Task: estimate the HSE06 result for orthorhombic Fe3NiCo2 in Cmmm, #65 (remark: doubtful: the cell isn't fully relaxed).
Answer: ΔH_f -0.4 eV/atom

Q: What does PBEsol give for rhombohedral Pd5In in R32, #155?
A: The lowest optical phonon frequency at Γ (imaginary shown as negative) is 81.70 cm-1, the phonon resistivity ρ_ph perpendicular to c at room temperature is 6.698 μΩ cm, the c-axis ρ_e-ph at room temperature is 13.35 μΩ cm, the electron-phonon mass enhancement parameter λ is 0.142 and the mean free path l_e of conduction electrons at room temperature is 15.17 nm.

Task: estimate the HSE06 result for monoclinic ordered Cd0.5Zn0.5Sn0.5Ge0.5S2 in Pm, #6.
Answer: computed min. direct gap 1.567 eV and hole effective mass m_h* harmonically averaged over directions 0.726 m₀

Task: estimate the PET-MAD-S 1.6+D3(BJ) (machine-learned potential) result for Li3PTeSe3 in Cm (+0.75% biaxial strain in the (100) plane).
Answer: energy relative to the unstrained structure 0.468 meV atom⁻¹ and average of the two in-plane principal stresses (tension taken as positive) 0.423 GPa

Task: estimate the GW (G₀W₀@HSE06) result for orthorhombic ordered In0.75Al0.25P0.5Sb0.5 in Cmm2, #35.
Answer: computed min. direct gap 0.775 eV

Task: estimate the r²SCAN+SOC result for HfTiZnIn in P4mm (+2.4% biaxial strain in the (001) plane).
Answer: D(E) averaged from about 0.2 eV below to about 0.2 eV above E_F 0.889 states/eV per atom, Fermi velocity averaged over the Fermi surface 2.570 10⁵ m/s, energy relative to the unstrained structure 5.781 meV atom⁻¹ and average of the two in-plane principal stresses (tension taken as positive) 1.754 GPa

Q: What does HSEsol give for monoclinic CuHg2GaTe2S2 in C2, #5?
A: The mean atomic volume is 26 Å3/atom.

Q: What does HSE06 give for CoSi2 in I4/mcm (at 3 GPa)?
A: The computed bandgap is 0.0 eV.

Task: estimate the HSE06 result for tetragonal V5Fe in P4/mmm, #123.
Answer: D(E) averaged from about 0.2 eV below to about 0.2 eV above E_F 0.734 states/eV per atom

Q: What does PBEsol give for B19 TiPt (under biaxial strain of -1% in the (001) plane)?
A: The lowest optical phonon frequency at Γ (imaginary shown as negative) is 70.68 cm-1.

Q: What does mBJ give for PbSi4C5 in I-4m2 (remark: doubtful)?
A: The hole effective mass m_h* harmonically averaged over directions is 0.813 m₀.

Task: estimate the HSE06+BSE result for tetragonal Ba2LaNbO6 in I4/m, #87 (remark: doubtful).
Answer: E_b (lowest direct exciton) 0.641 eV, photon energy of the first optically allowed exciton resonance 4.245 eV and n_BSE(589 nm) 2.234